Simulation summary

Within r2SCAN, the (10-14) surface of Pt7Al3O6 (R-3m) is found to have a work function of 5.20 eV.
The (111) surface of Ta3O2 (P4/mmm) was studied in r2SCAN, where its work function equals 4.02 eV.